DFT results

Task: estimate the DFT (PBEsol) result for the band of the Hf-Cl stretch of Cl bonded to Hf (mixed with the torsion of OH bonded to Si; 2 modes per cell) at the reacting site after the step O-H* + HfCl4 → O-HfCl3* + HCl on amorphous SiO₂ with a surface OH density of 4.1 nm⁻² (cell covering 1.5 square nanometres) (remark: not checked against measurements; one small patch, and a learned potential made the glass; the product may have lower forms; less sure, as it couples to atoms that were held).
Answer: infrared intensity (per cell, field normal to the surface) 36 km/mol